PBEsol+D3(BJ) gives Rb4Si2GeCS2 (space group Cm) a mean electron mass of 0.60 electron masses.